Computed values

hexagonal Si3 Ti2 [P6$_3$/mmc, #194]; mBEEF; D(E) averaged from about 0.4 eV below to about 0.4 eV above E$_F$: 0.485 states/eV per atom
monoclinic Hf1 P6 Zr5 [C2/m, #12], Ti at the Zr position (Ti$_\text{Zr}$) (site 3 of 3), 1 in every 15 substituted; vdW-DF2; D(E) averaged from about 0.4 eV below to about 0.4 eV above E$_F$: 0.547 states/eV per atom